First-principles data

At the rev-vdW-DF2 level, solid Co(C19H29Si) (C19H29Si has SMILES CC1=C(C)C(C[Si]([c-]2cccc2)(C(C)C)C(C)C)=C1C) (molecular solid crystallizing in P21/c, primitive cell containing 4 formula units) (remark: this method missed its lab check on differences between like compounds; this functional's sublimation energies depend on the pseudopotentials) shows a sublimation energy at 0 K without ZPE of 118.9 kJ mol⁻¹, an enthalpy of sublimation at 298 K, estimated as the static sublimation energy minus 2RT of 114.0 kJ mol⁻¹, an intermolecular cohesive energy (molecules fixed in their crystal conformation) of 121.5 kJ mol⁻¹ and a molecular relaxation energy (gas-phase minimum minus isolated molecule at its crystal geometry) of -2.6 kJ mol⁻¹.
At the r2SCAN+rVV10//rev-vdW-DF2 level, the sublimation 1/2 Hf2(C8H14NO2)2(OiPr)6(s) → HfC17H35NO5(g) (C8H14NO2 has SMILES COCCN=C(C)C=C(C)[O-]) (molecular solid of P-1 symmetry, primitive cell containing 1 formula unit, packing assumed from the corresponding zirconium compound) (remark: the same calculation in rev-vdW-DF2 missed its lab check on differences between like compounds) shows a sublimation energy at 0 K without ZPE of 182.1 kJ mol⁻¹ and a subl. enthalpy (298 K) of 176.5 kJ mol⁻¹.